DFT results

TiPdIn (P-62m) | LDA | atomic volume: 16.5 Å³ per atom
VAuNi4 (F-43m, cubic) | PBEsol | atomic volume: 11.8 Å³ per atom
YHfZn6 (P-6m2, hexagonal) | r2SCAN | atomic volume: 16.8 Å³ per atom
Al8As3PSb4 (C2, monoclinic) | HSE06 | atomic volume: 25.5 Å³ per atom
PdCu4Ni2 (P-1, triclinic) | PBEsol | atomic volume: 11.5 Å³ per atom
Cs2KIrF6 (Fm-3m, cubic) | BLYP | atomic volume: 20.3 Å³ per atom
Hf2AlC MAX phase (P63/mmc) | PBEsol | atomic volume: 16.3 Å³ per atom
Sc2CrC2 (C2/m, monoclinic) | PBEsol | atomic volume: 13.0 Å³ per atom
MgZrO3 (R-3, rhombohedral) | r2SCAN | atomic volume: 11.6 Å³ per atom
SnC5Si2 (I-4, tetragonal) | LDA | atomic volume: 10.1 Å³ per atom
SrPb2O2Br2 (P-1, triclinic) | LDA | atomic volume: 23.6 Å³ per atom
Ra4Mg4SbP3H4 (P3m1, trigonal) | r2SCAN | atomic volume: 24.0 Å³ per atom
Ti3FeN (Cmcm, orthorhombic) | PET-OMat-S (machine-learned potential) | atomic volume: 12.7 Å³ per atom
Fe2Co (P-6m2, hexagonal) | EAM (force field) | atomic volume: 11.5 Å³ per atom
HfZr3Ir4Ni4 (Cm, monoclinic) | PBEsol | atomic volume: 15.5 Å³ per atom
LaAu2ZnGa (F222, orthorhombic) | r2SCAN+SOC | atomic volume: 20.9 Å³ per atom